According to LAK on r2SCAN geometries, an O atom (bonded to 1 In, 1 Ga and 2 Zn; 2.71 Å from the defect) at an O vacancy holding one H (charge -1; as H on metal; the missing O was bonded to 2 In, 1 Ga and 1 Zn; nearest metals Ga at 1.7 Å, Zn at 2.6 Å, In at 2.6 Å, In at 3.0 Å and Zn at 3.4 Å) in a-InGaZnO4 at a low density of 4.75 g/cm³ (remark: such values missed their lab check; a learned potential made the glass; it may ionize in a larger cell; metals trap two of the electrons, and in HSE06 such forms are almost never as stable as charge +1; includes a lasting rearrangement of the glass) has a ¹⁷O quadrupolar coupling constant C_Q of 2.00 MHz.